DFT results

Calculations on Ag<sub>5</sub>Hg [#156] with PBEsol (remark: doubtful: it includes the strain energy of another functional's geometry) yield a formation energy of 0.05 eV/atom.

Calculations on a Pb-for-Ga substitution (Pb<sub>Ga</sub>) (site 2 of 3) in ordered In<sub>0.375</sub>Ga<sub>0.375</sub>Al<sub>0.25</sub>As [#156] (1/9 substitution) with PBE (remark: doubtful) yield a substitution energy of 1.07 eV.

Calculations on the (11-20) surface of Li4Mg2AuGa [R3m] (4.6 Å film) with SevenNet-l3i5 (machine-learned potential) yield a surface energy of 0.47 J/m2.

In experiments on Ru (P63/mmc), the bulk modulus is 320.8 GPa (298 K, isothermal). Calculations on face-centered cubic ruthenium with r2SCAN yield a bulk modulus of 333 GPa.

With LDA, we obtain for a sheet of PbSiAs2 [R3m] (1 layer) (remark: doubtful) an ionization potential of 4.08 eV.

Calculations on a MgZr<sub>2</sub>TiBi<sub>2</sub>(100) slab [#71] (4.2 Å thin film) with LDA yield a density of states within about 0.2 eV of the Fermi level of 1.195 states/eV per atom.

Calculations on a manganese disulfide(001) slab [#227] (4.7 Å thin film) with SevenNet-0 (machine-learned potential) yield a surface energy of 0.40 J/m2.

Calculations on a TiVGe<sub>2</sub>Si<sub>2</sub>(100) slab [#5] (8.3 Å thin film) with revPBE yield a density of states within about 0.2 eV of the Fermi level of 0.635 states/eV per atom.

Calculations on a CuAl<sub>6</sub>(100) slab [#12] (16.8 Å thin film) with PBEsol yield a work function of 4.24 eV.

With LDA, we obtain for a MnCoGe<sub>2</sub>(100) slab [#12] (5.5 Å thin film) a magnetic moment of 0.84 μB/atom.

Calculations on Pt<sub>3</sub>S<sub>2</sub>Se<sub>4</sub> [#12] with PBE+D3(BJ) yield a lattice constant a of 11.54 Å, a lattice constant b of 3.700 Å and a lattice constant c of 8.033 Å.

Calculations on a TiNbN<sub>2</sub>(11-20) slab [#156] (8.0 Å thin film) with PBEsol (remark: doubtful: it includes the strain energy of another functional's geometry) yield a surface energy of 1.63 J/m2.